Calculated properties

one Si atom on free-standing monolayer h-BN with a single B vacancy whose 3 rim atoms are replaced by O; HSE06-D3(BJ) on r2SCAN+rVV10 geometries (remark: r2SCAN+rVV10 missed the one such barrier measured; bonds of the sheet break open; partly strain, at r2SCAN+rVV10's lattice constant); energy relative to the free atom (at the transition state for passing through) 1.43 eV; energy relative to an adatom on the pristine sheet (at the transition state for passing through) 2.21 eV
single Sc atom on free-standing graphene with a six-atom vacancy (one ring removed) whose 6 edge atoms are each terminated by one F; rev-vdW-DF2 on r2SCAN+rVV10 geometries (remark: the same calculation in r2SCAN+rVV10 missed its lab check); energy relative to the free atom (at the transition state for passing through) -1.99 eV; energy relative to an adatom on the pristine sheet (at the transition state for passing through) -0.44 eV